{"formula": "BaCaHfSnO6", "sg": "I-4", "xc": "MACE-MPA-0+D3(BJ) (machine-learned potential)", "ΔE_f [eV per atom]": -3.03}
{"formula": "NiP2", "case": "(001) slab, approx. thickness 14 Å, Se instead of the outermost P", "xc": "r2SCAN", "average DOS within approximately ±0.2 eV of the Fermi level [states/eV per atom]": 0.335}
{"formula": "GeSi3H", "case": "sheet", "xc": "PBE", "calculated minimum direct band gap [eV]": 0.690}
{"formula": "trigonal PtSeTe", "sg": "P3m1", "case": "Sb_Pt, sublattice concentration 1/9", "xc": "rSCAN", "remark": "doubtful", "average DOS within approximately ±0.4 eV of the Fermi level [states/eV per atom]": 0.321}
{"formula": "B1 ScN", "case": "V_Sc⁰, simulation box of 32 atoms", "xc": "PBEsol", "average DOS within approximately ±0.4 eV of the Fermi level [states/eV per atom]": 0.259}
{"formula": "trigonal GaAl2In3Cu6O12", "sg": "P-31m", "xc": "PBE", "ΔE_f [eV per atom]": -1.40}
{"formula": "rhombohedral CrAl3Cd2S8", "sg": "R-3m", "case": "N_i⁰, simulation box of 28 atoms", "xc": "r2SCAN", "largest displacement magnitude among host-lattice atoms [Å]": 0.608}
{"formula": "orthorhombic ordered NiGe0.5Si0.5(010) surface", "sg": "Pmn21", "case": "film thickness 10.5 Å", "xc": "PET-OMat-S (machine-learned potential)", "surface energy [J/m2]": 1.54}